Q: What does r²SCAN give for V3SiC [Pnma]?
A: The unscreened plasma energy of free electrons is 2.70 eV, the least unscreened plasma energy over polarisations is 2.40 eV, the sunlight absorbed by an opaque piece is 43 %, the daylight through a 10 nm film is 21 % and the mean interband ε2 from 800 to 2500 nm is 41.

Task: estimate the r²SCAN result for orthorhombic Pt$_{5}$GaAl$_{2}$ [Pbam].
Answer: mean Bader charge (Pt) -1.04 e, mean Bader charge (Ga) 0.89 e and mean Bader charge (Al) 2.16 e

Task: estimate the r2SCAN+rVV10 result for rhombohedral Na$_{2}$SrAg$_{2}$Sb$_{2}$ [R$\bar{3}$m].
Answer: distance to the next valence band 0.00 eV

Task: estimate the r2SCAN+rVV10 result for CsLaBeSe3 [Cmcm].
Answer: energy above hull 65 meV/atom, cohesive energy 4.48 eV/atom and density 4.57 g/cm³